First-principles data

Formula  Space group  Method  Result  observed
HgSO4  Cmcm  r2SCAN with independent particles and G0W0's gap, at long wavelengths  Δn(ω→0) in the IPA 0.045; zero-frequency IPA refractive index n(0) 1.71  HgSO4 (Pmn21): refractive index = 1.81 (at 589 nm, middle principal value)
rhombohedral Dy6H8S5  R-3m  r2SCAN+rVV10 with independent particles and HSE06's gap, at long wavelengths  Δn(ω→0) in the IPA 0.114; zero-frequency IPA refractive index n(0) 2.61  -
rhombohedral ordered MgTe0.5S0.5  R3m  r2SCAN+rVV10 with independent particles and HSE06's gap, at long wavelengths  Δn(ω→0) in the IPA 0.013; zero-frequency IPA refractive index n(0) 2.16  -
Nb2VO6  P42/mnm  an independent-particle absorption spectrum (r2SCAN, shifted to HSE06's gap)  Δn(ω→0) in the IPA 0.256; zero-frequency IPA refractive index n(0) 3.52; independent-particle electronic dielectric constant 12.42; theoretical maximum solar cell efficiency for a film 50 nm thick 18.8 %; theoretical offset of the absorption edge above Eg 0.05 eV  -
orthorhombic DySBr  Pmmn  r2SCAN+rVV10 with independent particles and HSE06's gap, at long wavelengths  Δn(ω→0) in the IPA 0.116; zero-frequency IPA refractive index n(0) 2.12  -
Ge2SiH2SeCl2  P21/c  r2SCAN with independent particles and HSE06's gap, at long wavelengths  Δn(ω→0) in the IPA 0.372; zero-frequency IPA refractive index n(0) 2.19  -
monoclinic CaZr2O5  P21/c  r2SCAN with independent particles and HSE06's gap, at long wavelengths  Δn(ω→0) in the IPA 0.031; zero-frequency IPA refractive index n(0) 2.11  -
schafarzikite-type zinc antimonite  -  r2SCAN with independent particles and HSE06's gap, at long wavelengths  Δn(ω→0) in the IPA 0.057; zero-frequency IPA refractive index n(0) 2.08  -
orthorhombic KUS3  Cmcm  r2SCAN with independent particles and HSE06's gap, at long wavelengths  Δn(ω→0) in the IPA 0.371; zero-frequency IPA refractive index n(0) 2.47  -
rhombohedral MnFe2TiO6  R-3  r2SCAN+U with independent particles and r2SCAN+U's gap, at long wavelengths  Δn(ω→0) in the IPA 0.080; zero-frequency IPA refractive index n(0) 2.56  -
CaAuO2  Cmce  r2SCAN with independent particles and HSE06's gap, at long wavelengths  Δn(ω→0) in the IPA 0.583; zero-frequency IPA refractive index n(0) 2.51  -
monoclinic RbKZrTe3  C2/m  r2SCAN+rVV10 with independent particles and HSE06's gap, at long wavelengths  Δn(ω→0) in the IPA 0.209; zero-frequency IPA refractive index n(0) 2.69  -
rhombohedral Ba2Pb2ZrO6  R-3  r2SCAN with independent particles and HSE06's gap, at long wavelengths  Δn(ω→0) in the IPA 0.022; zero-frequency IPA refractive index n(0) 2.02  -
orthorhombic YCuO3  Pnma  r2SCAN+U with independent particles and r2SCAN+U's gap, at long wavelengths  Δn(ω→0) in the IPA 0.225; zero-frequency IPA refractive index n(0) 3.34  -
orthorhombic tin(II) tungstate  -  r2SCAN+U with independent particles and r2SCAN+U's gap, at long wavelengths  Δn(ω→0) in the IPA 0.239; zero-frequency IPA refractive index n(0) 2.59  -
tetragonal NaInBr2  I41/amd  r2SCAN with independent particles and HSE06's gap, at long wavelengths  Δn(ω→0) in the IPA 0.220; zero-frequency IPA refractive index n(0) 2.18  -
cubic Ba2CuTaO6  Fm-3m  r2SCAN+U with independent particles and r2SCAN+U's gap, at long wavelengths  Δn(ω→0) in the IPA 0.008; zero-frequency IPA refractive index n(0) 3.21  -
orthorhombic TaW2TcS8  Cmcm  r2SCAN with independent particles and HSE06's gap, at long wavelengths  Δn(ω→0) in the IPA 0.633; zero-frequency IPA refractive index n(0) 3.40  -
hexagonal Na2BaNb4O8  P63/mmc  r2SCAN+rVV10 with independent particles and HSE06's gap, at long wavelengths  Δn(ω→0) in the IPA 0.763; zero-frequency IPA refractive index n(0) 2.75  -
monoclinic Ba2CuTeO6  C2/m  r2SCAN+U with independent particles and r2SCAN+U's gap, at long wavelengths  Δn(ω→0) in the IPA 0.107; zero-frequency IPA refractive index n(0) 2.09  -
hexagonal ordered In0.5Ga0.5Se0.5S0.5  P63mc  r2SCAN with independent particles and HSE06's gap, at long wavelengths  Δn(ω→0) in the IPA 0.060; zero-frequency IPA refractive index n(0) 2.65  -
orthorhombic CaNb2O4  Pbcm  r2SCAN with independent particles and HSE06's gap, at long wavelengths  Δn(ω→0) in the IPA 0.845; zero-frequency IPA refractive index n(0) 2.74  -
YCu2O4  C2/c  r2SCAN+U with independent particles and r2SCAN+U's gap, at long wavelengths  Δn(ω→0) in the IPA 0.819; zero-frequency IPA refractive index n(0) 2.80  -
monoclinic Be3Si6H8F6  C2  r2SCAN with independent particles and HSE06's gap, at long wavelengths  Δn(ω→0) in the IPA 0.356; zero-frequency IPA refractive index n(0) 1.82  -
Rb6NaYZr2As6  Ibam  an independent-particle absorption spectrum (r2SCAN, shifted to HSE06's gap)  Δn(ω→0) in the IPA 0.479; variation of the optical absorption onset with polarisation 0.42 eV; zero-frequency IPA refractive index n(0) 2.47; independent-particle electronic dielectric constant 6.10; theoretical maximum solar cell efficiency for a film 100 nm thick 20.2 %; theoretical offset of the absorption edge above Eg 0.31 eV  -
triclinic Zn7Al2O14H14Br6F4  P-1  r2SCAN+rVV10 with independent particles and HSE06's gap, at long wavelengths  Δn(ω→0) in the IPA 0.733; zero-frequency IPA refractive index n(0) 1.91  -
trigonal Ga2As2H2ICl  P3m1  r2SCAN with independent particles and HSE06's gap, at long wavelengths  Δn(ω→0) in the IPA 0.260; zero-frequency IPA refractive index n(0) 2.42  -
monoclinic W15Te6Se10S14  Cm  r2SCAN with independent particles and HSE06's gap, at long wavelengths  Δn(ω→0) in the IPA 0.531; zero-frequency IPA refractive index n(0) 3.55  -
AlWO4  C2/m  r2SCAN with independent particles and G0W0's gap, at long wavelengths  Δn(ω→0) in the IPA 0.413; zero-frequency IPA refractive index n(0) 2.26  -
Y3Zr9Pt9Au3Sb16  P1  r2SCAN with independent particles and HSE06's gap, at long wavelengths  Δn(ω→0) in the IPA 0.063; zero-frequency IPA refractive index n(0) 4.90  -
δ-gallium monoselenide  P63mc  r2SCAN with independent particles and HSE06's gap, at long wavelengths  Δn(ω→0) in the IPA 0.017; zero-frequency IPA refractive index n(0) 2.71  GaSe (phase not stated): size of the birefringence = 0.376 (at 10600 nm), refractive index = 2.75 (single crystal, at 1547 nm)
hexagonal CsCdAs  P63/mmc  r2SCAN+rVV10 with independent particles and HSE06's gap, at long wavelengths  Δn(ω→0) in the IPA 1.288; zero-frequency IPA refractive index n(0) 3.20  -